Simulation summary

Pt5Nb4Mg (P4/mmm) by r2SCAN -> real permittivity ε′ at 633 nm -9.4, Im(ε) at 633 nm 29